Computed values

hexagonal V$_{3}$InSb$_{5}$ [P6/mmm, hexagonal] was studied in r2SCAN+rVV10, where its wavelength of the dip in R(λ) equals 530 nm and its reflectance at the dip minimum equals 46 %.

Within DFT (r2SCAN), the 193Ir Mössbauer resonance in cubic ScRuIrGa [F$\bar{4}$3m, cubic] is found to have an isomer shift at Ir nuclei with respect to a metallic Ir absorber of -0.18 mm/s and an Ir quadrupole splitting of 0.00 mm/s.

Lu(SeO3)Cl [Pnma] was studied in DFT (r2SCAN), where its valence-band separation E$_{v1}$ − E$_{v2}$ equals 0.00 eV.

Within r2SCAN+rVV10, tetragonal LaPaSe$_{4}$ [P4/mmm, tetragonal] is found to have a conduction-band effective mass parallel to the ab plane of 2.8 m0 and an effective mass of electrons along the crystallographic c axis of 3.2 m0.

tetragonal Ca$_{2}$Cu$_{3}$Zn$_{4}$Al [P$\bar{4}$m2, tetragonal] was studied in DFT (r2SCAN), where its V/N equals 17.7 A^3/atom.

tetragonal Ru$_{2}$InSi [P4/mmm, tetragonal] was studied in DFT (r2SCAN), where its reflectivity (450 nm) equals 47 %, its reflectivity (550 nm) equals 47 %, its reflectivity (633 nm) equals 41 % and its reflectivity (650 nm) equals 40 %.

Within DFT (r2SCAN), tetragonal Y$_{3}$Co$_{5}$B$_{2}$ [P4/mbm, tetragonal] is found to have a V/N of 14.0 A^3/atom.

Within DFT (r2SCAN), monoclinic Mg$_{7}$Zn$_{5}$ [C2/m, monoclinic] is found to have a bulk modulus B of 52 GPa.

Within DFT (r2SCAN), rhombohedral Pd$_{2}$GaAl$_{4}$ [R$\bar{3}$m, rhombohedral] is found to have a reflectivity (450 nm) of 56 %, a reflectivity (550 nm) of 56 %, a reflectivity (633 nm) of 71 % and a reflectivity (650 nm) of 73 %.

monoclinic ordered AgInTe$_{0.5}$S$_{1.5}$ [C2, monoclinic] was studied in r2SCAN+rVV10, where its mean atoms-in-molecules (AIM) basin volume for Ag equals 23.0 Å3, its mean atoms-in-molecules (AIM) basin volume for In equals 20.2 Å3, its mean atoms-in-molecules (AIM) basin volume for Te equals 39.5 Å3 and its mean atoms-in-molecules (AIM) basin volume for S equals 28.1 Å3.

Sr3Sc2Bi4 [C2/m] was studied in r2SCAN+rVV10, where its energy above the hull (EAH) equals 75 meV atom⁻¹, its E$_{coh}$ equals 3.65 eV/atom, its mass density equals 6.25 g cm⁻³ and its formation energy per atom including spin-orbit coupling equals -0.911 eV/atom.

tetragonal UOTe [P4/nmm, tetragonal] was studied in DFT (r2SCAN), where its density of states at the Fermi level with spin-orbit coupling equals 0.17 per eV per atom.

monoclinic Bi$_{25}$MnO$_{40}$ [C2, monoclinic] was studied in r2SCAN+U, where its net magnetization equals 0.03 Bohr magnetons per atom.

Within DFT (r2SCAN), orthorhombic Ba$_{3}$Au$_{2}$Al$_{9}$ [Immm, orthorhombic] is found to have an average Bader charge of Ba of 1.12 e, an average Bader charge of Au of -3.06 e and an average Bader charge of Al of 0.31 e.

CdSnSbAs [I212121] was studied in r2SCAN+rVV10, where its mean atoms-in-molecules (AIM) basin volume for Cd equals 24.9 Å3, its mean atoms-in-molecules (AIM) basin volume for Sn equals 27.9 Å3, its mean atoms-in-molecules (AIM) basin volume for Sb equals 38.8 Å3 and its mean atoms-in-molecules (AIM) basin volume for As equals 32.6 Å3.

monoclinic Sr$_{2}$SiO$_{4}$ [P2$_{1}$/m, monoclinic] was studied in DFT (r2SCAN), where its effective mass of holes at an angle of 2° to [101] equals 2.6 m0 and its hole effective mass along the b axis equals 3.7 m0.